First-principles data

According to r²SCAN+rVV10, K3LuP2 (Ibam, no. 72) has an average electron effective mass of 0.42 m0. At the r²SCAN+rVV10 level, BaCeAuSe2S (Cmcm) shows an average electron effective mass of 1.10 m0.